Calculated properties

P-3m1 MgCl2(0001) on a F-43m CdTe(111)A substrate, fit 3
functional: r²SCAN+rVV10
interfacial work of separation: 0.196 J/m^2
minimum atom–atom distance between film and substrate: 3.51 angstrom
interface dipole: -0.212 eV